Computed values

Task: estimate the ωB97M-V/SMD//B3LYP-D4 with no outer waters result for aqueous [WO2(C2H3O2)(OH)(H2O)2] (distorted octahedral, singlet, ligand bound by 1 carboxyl O; ligand, in any protonation state: acetate).
Answer: HOMO energy level (E_HOMO) -10.842 eV, orbital energy of the possibly diffuse LUMO 0.579 eV, ΔE_solv (continuum model) -155.4 kJ/mol and μ 11.78 D

Q: What does ωB97M-V/SMD//B3LYP-D4 with no outer waters give for [Sc(C5H7O2)(OH)(H2O)3]+ (solvent: water) (octahedral, singlet, ligand bound by 2 carbonyl O; ligand, in any protonation state: acetylacetonate)?
A: The HOMO energy level (E_HOMO) is -9.066 eV, the orbital energy of the possibly diffuse LUMO is 0.397 eV, the ΔE_solv (continuum model) is -340.5 kJ/mol and the μ about the COM is 14.50 D.